First-principles data

compound; space group; case; method; remark; result
CNH adsorbed on Co/Si-terminated CoSi2(110); -; -; r2SCAN+rVV10//rev-vdW-DF2; the same calculation in rev-vdW-DF2 missed its lab check; formation energy relative to CH4(g), NH3(g) and H2(g) 2.26 eV
the reaction Al(CH3CH(CH2)CH3)2* + TiCl4* → Al(CH3CH(CH2)CH3)2Cl* + TiCl3* on Al-terminated Al3Ti(110); -; -; RPBE//rev-vdW-DF2; further bonds break past the saddle; Ea relative to separately adsorbed reactants 0.83 eV
o-hafnium(IV) oxide; No. 29; Ce-for-Hf substitution, chemical potentials referenced to the elemental phases; r2SCAN with HSE06 band edges; not checked against measurements; "ΔHf (EF = E_VBM + Eg/2) 0.95 eV; favoured charge state with the Fermi energy at the middle of the band gap 0.00 e"
octafluorocyclobutane adsorbed on TiN(111), with a full layer of O in the places of the next N, and H on one O in three; -; 1.08 intact molecules per nm²; r2SCAN+rVV10; an idealized termination; "net Bader charge of the adsorbate -0.02 e; work function change upon adsorption 0.02 eV"
HfO2 with the monoclinic P21/c structure and 6.25% cationic substitution by Si; -; Hf30Si2O64 SQS supercell, one configuration, matched to the polar phase's (111) plane at -3% biaxial strain, own lowest-energy orientation; r2SCAN+rVV10; the monoclinic phase is strongly distorted; "average Born effective charge of Si 4.11 e; average Born effective charge of Hf 5.13 e; average Born effective charge of O -2.53 e"
SiH3F(ads) on TaSi2(10-12) with Si termination; -; -; optB88-vdW//rev-vdW-DF2; "the same calculation in rev-vdW-DF2 missed its lab check; some starts fell apart, so it may be short-lived"; "E_ads (negative if bound) -0.83 eV; formation energy relative to HF(g), SiH4(g) and H2(g) -1.99 eV"
InMe3 adsorbed on bare Cu(111); -; coverage 1.14 per nm², intact; r2SCAN+rVV10; at best metastable, as a reacted form is lower in r2SCAN+rVV10; "net Bader charge of the adsorbate -0.12 e; work function change upon adsorption -0.19 eV"
reaction InF(OH)(g) + e⁻ → In(OH)⁺(g) + F⁻(g) + e⁻; -; -; r2SCAN-D4//ωB97X-D3(BJ); not checked against measurements; thermochemical onset at 0 K 8.72 eV
gas-phase reaction Ga(NMe2)(OiPr)2 → Ga(OiPr)2 + NMe2; -; -; PBE0-D3(BJ); -; "interatomic distance from gallium to the nitrogen atom of the leaving ligand in the reactant 1.799 angstrom; sum of Wiberg-Mayer bond orders to the leaving ligand 0.96; relaxed force constant of the bond that breaks 389 N/m; Bader charge of the leaving ligand in the reactant -0.51 e; electronic bond dissociation energy without fragment relaxation 307 kJ mol⁻¹"
wurtzite GaN with Sc on 41.7% of the cation sites, with the dopants filling whole columns along c; -; stress-free, Ga28Sc20N48 cell; r²SCAN; not checked against measurements; c-axis longitudinal speed of sound under open-circuit conditions 7.11 km s⁻¹
InGaZnO4 in the amorphous phase; -; "O atom (bonded to 2 In and 2 Zn; 2.10 Å from the defect) at interstitial H (charge -1; as a hydroxyl; nearest metals Zn at 2.3 Å, In at 2.4 Å, Zn at 2.4 Å, Zn at 2.5 Å and Zn at 2.8 Å)"; HSE06 on r2SCAN geometries; "such values missed their lab check; a learned potential made the glass; it may ionize in a larger cell; metals trap two of the electrons, and in HSE06 such forms are almost never as stable as charge +1; includes a lasting rearrangement of the glass"; ¹⁷O C_Q 1.19 MHz
hydrogen interstitial defect in amorphous In-Ga-Zn oxide of metal composition In:Ga:Zn = 5:1:3; -; EF = E_CBM, μ = ½E(H2); HSE06 (relaxed in HSE06); "a learned potential made the glass; the activation energy is too high, to judge by measurements"; standard deviation across samples of the minimum formation energy plus long-range diffusion barrier, charge +1 0.04 eV
gaseous IrI2; -; name: iridium diiodide; PBE0-D3(BJ)//ωB97X-D3(BJ); "not checked against measurements; probably a little low, as the bonds to iodine come out too short"; "VEA 3.06 eV; vertical detachment energy of the anion 3.21 eV"
parallel-stacked bilayer MoS2 in AbA BcB registry; -; at 1 GPa vertical pressure, sites listed from the bottom up, capitals for anions; rev-vdW-DF2; "not checked against measurements; sensitive to the choice of valence shells"; perpendicular distance between facing atomic planes of neighbouring layers 2.910 angstrom
the reaction SiF3I* → SiF3* + I* on Mo/Si-terminated tetragonal MoSi2(110); -; -; optB88-vdW//rev-vdW-DF2; "the same calculation in rev-vdW-DF2 missed its lab check; DFT didn't follow the whole path"; "activation barrier relative to the adsorbed reactant 0.13 eV; apparent activation energy relative to the gas-phase reactant -0.71 eV"
Si(OEt)4 adsorbed on dried amorphous SiO2, with strained, exposed Si and 1.4 free OH per nm²; -; 0.69 intact molecules per nm²; RPBE-D3//r2SCAN+rVV10; "the same calculation in r2SCAN+rVV10 missed its lab check; one small patch, and a learned potential made the glass; the surface is metastable, as it has a lower form; at best metastable, as a reacted form is lower in r2SCAN+rVV10"; adsorption energy E_ads (negative = exothermic) -1.62 eV